Computed values

With rev-vdW-DF2, we obtain for Cu(acac)2 adsorbed on Al-terminated θ-CuAl2(001) precovered with 1.6 acac per nm² (1.83 nm² cell, acac: acetylacetonate) (remark: the surface itself rearranges; the layer rearranges into a higher form than its reference, and a lower one may exist; it may split as it lands) a shortest Cu_ads–Cu_surf distance of 2.38 Å, a nearest-neighbour Cu_ads–Al_surf distance of 2.51 Å, a nearest-neighbour C_ads–Al_surf distance of 2.07 Å, a nearest-neighbour O_ads–Al_surf distance of 1.81 Å, a longest C-C bond length in the adsorbate of 1.54 Å and a longest C–O bond in the adsorbed species of 1.52 Å.
With rev-vdW-DF2, we obtain for CuO(cod) adsorbed on Cu(111) (cod: 1,5-cyclooctadiene) a shortest Cu_ads–Cu_surf distance of 2.43 Å, a nearest-neighbour O_ads–Cu_surf distance of 1.94 Å, a longest Cu–C bond in the adsorbed species of 2.28 Å, a longest C-C bond length in the adsorbate of 1.55 Å and an internal Cu-O bond length of the adsorbate of 2.05 Å.